First-principles data

DD-PBE0 on HSE06 geometries gives F on O's site next to F on O's site in α-quartz GeO2 (P3121) (charge -1, spin 1/2, about C1 symmetry, nucleus: Ge with 2 O at 1.82 Å, 1 F at 1.83 Å and 1 Ge at 2.67 Å, with the most spin) (remark: this charge is never the stable one) a nuclear quadrupole coupling constant C$_{Q}$ of ⁷³Ge of 60.6 MHz and a spin density integrated over the atom's Voronoi cell of 0.299 electrons.